Formula  Symmetry  System  Method  Mean atomic volume of the crystalline phase from first-principles MD at 400 K [Å3/atom]
Zn2NiB2F14  P-3, #147  temperature: 400, phases: crystal  r2SCAN+rVV10  11.63